Calculated properties

Crystal	Symmetry	System	Theory	Solution energy of Na on the Y site [eV]	Heat of solution of sodium on the yttrium sublattice at the solubility limit [eV]	Relaxation volume of Na on the Y site [Å^3]	Solute–vacancy binding energy of Na substituting for Y [eV]
YGa2	P6/mmm	dilute Na solute	r²SCAN	0.07	0.65	4.0	0.13